DFT results

Crystal & Space group & Case & Method & Result & lab value \\
\hline
calcite-type ZnCO3 & - & - & r2SCAN+rVV10 & formation energy -1.6 eV/atom & formation enthalpy -817 kJ/mol, or -1.694 eV/atom (smithsonite, 298.15 K) \\
La3GdO6 & #6 & - & DFT (r2SCAN) & volume 16 Å³/atom & - \\
half-Heusler VRuSb & F-43m & (100) surface & r2SCAN+rVV10 & surface energy 2.2 J/m2 & - \\
SrCuSi & P63/mmc & (10-12) surface & r2SCAN+rVV10 & work function 3.5 eV & - \\
ordered Na0.25Li0.75Cl & #221 & - & DFT (r2SCAN) & volume 18 Å³/atom & - \\
HgCrO4 & #63 & (112) slab & band alignment in G0W0 (on r2SCAN's bands) & ionisation energy by G0W0 at the most stable face 7.52 eV; electron affinity by G0W0 4.61 eV & - \\
LiMgHf2Al2 & #115 & (111) slab & DFT-PBE & surface energy 1.1 J/m2 & - \\
Hf2CoGa8 & #123 & - & BEEF-vdW & formation energy -0.3 eV/atom & - \\